First-principles data

compound	space group	case	method	remark	result
Cr4 W1	#87	(110) surface, film thickness 4.6 Å	PBEsol+DMFT	-	largest paramagnetic-state d-shell local moment at long times 0.714 μ_B; largest instantaneous d-electron local moment 2.213 μ_B; quasiparticle mass renormalisation 1.503
Mo2 N3 Ta1	#162	(10-10) surface, film thickness 8.6 Å	HSEsol	doubtful: it includes the strain energy of another functional's geometry	specific surface energy 3.0 J/m²